First-principles data

[TM] tetragonal Pt3TaMg2 (P4/mmm): DOS near E_F (about ±0.4 eV) = 0.415 states/eV per atom
[vdW-DF3-opt1] monoclinic TaHfTeSSe2 (Pm), superlattice with 1/1 periodicity: DOS near E_F (about ±0.4 eV) = 0.454 states/eV per atom
[rVV10] tetragonal NbTaS (P4mm), superlattice with 1/1 periodicity: DOS near E_F (about ±0.4 eV) = 0.594 states/eV per atom, shear modulus (VRH average) = 54.95 GPa, E_VRH = 135.6 GPa, Poisson's ratio (Hill) = 0.233, aggregate compressional wave velocity V_P = 4.087 km s⁻¹, speed of sound (shear waves, polycrystal) = 2.410 km s⁻¹
[BLYP] tetragonal Co2Mn2TiZr (P-4m2), superlattice with 2/2 periodicity: DOS near E_F (about ±0.4 eV) = 1.269 states/eV per atom, near-E_F spin polarization = -6.53 %, maximum site-projected spin moment = 0.985 μB
[SOGGA] orthorhombic Al3CuNiCo (Pmma), superlattice with 2/2 periodicity: DOS near E_F (about ±0.4 eV) = 0.407 states/eV per atom, near-E_F spin polarization = 0.98 %, maximum site-projected spin moment = 0.192 μB
[PBEsol] CaLaTeSe (P4/mmm), 3 + 3 superlattice: DOS near E_F (about ±0.4 eV) = 0.400 states/eV per atom
[v2-sregTM] Ti3V3MoFe (R-3), 2 + 2 superlattice: DOS near E_F (about ±0.4 eV) = 1.202 states/eV per atom
[PBEsol] monoclinic PtNiCo4 (P21/m), superlattice with 4/4 periodicity: DOS near E_F (about ±0.4 eV) = 1.125 states/eV per atom, near-E_F spin polarization = -56.98 %, maximum site-projected spin moment = 1.711 μB